First-principles data

* ScV2Ga4 (space group I4/mmm): r2SCAN+rVV10 electronic DOS in a window of about ±0.2 eV centered on the Fermi energy 0.456 states/eV per atom
* Ca2Nb2SnGe (space group Cmcm), +1% uniaxial strain along [010]: SevenNet-l3i5 (machine-learned potential) volume 24 Å³ per atom
* La2Pt3ZnSn4 (space group P-4m2), +3% biaxial strain in the (001) plane: r²SCAN electronic DOS in a window of about ±0.2 eV centered on the Fermi energy 0.428 states/eV per atom, mean biaxial stress (tension positive) 2.505 GPa
* Pt₂Lu₂O₇ (space group Fd3̄m): GGA-PBEsol (remark: doubtful: two programs disagree under PBEsol) Im(ñ) at 193 nm 1.236
* Hf₂TiWAlN₅ (space group Imm2): GGA-PBEsol ρ 11.26 g/cc, avg. NN distance r_NN 2.115 Å, lattice parameter a 3.018 Å, unit cell dimension b 4.344 Å, length of lattice vector c 15.43 Å, average Al-site bond length (6 nearest neighbors) 2.071 Å
* Rb2UBr6 (space group Fm-3m), +3% biaxial strain in the (001) plane: r²SCAN maximum spin magnetic moment on a single atom 2.127 μB, E_strained − E_unstrained -34.64 meV/atom, mean biaxial stress (tension positive) 0.346 GPa
* Hf2ZrTiO8 (space group C2/m), +1% biaxial strain in the (001) plane: HSE volume 12 Å³ per atom
* Al₄Ga₃P₆As (space group R3m), +3.6% (0001) biaxial strain: HSE volume 22 Å³ per atom
* C2H14F4O5SeZr (space group P-1): SevenNet-0+D3(BJ) (machine-learned potential) incompressibility 21 GPa
* Ge2Si (space group I4/mmm): MACE-MPA-0 (machine-learned potential) (remark: doubtful) elastic constant C11 54.72 GPa, elastic constant C12 50.84 GPa, elastic constant C44 -6.72 GPa
* CoAg6Al (space group P4/mmm): r²SCAN (remark: not the ground state; doubtful) enthalpy of formation 0.1 eV/atom
* In3Sn4 (space group C2/m): GGA-PBEsol average In-site bond length (8 nearest neighbors) 3.121 Å